Simulation summary

WTeSe, ultrathin sheet by PBEsol => IP 4.86 eV
MoSSe, sheet, +0.75% uniaxial strain in its plane, at right angles to a shortest lattice vector by PBEsol (remark: doubtful) => IP 6.07 eV
Bi2MnSe4, ultrathin sheet by SCAN => IP 5.39 eV
ScAsSe2Te, sheet by PBE (remark: doubtful) => IP 4.60 eV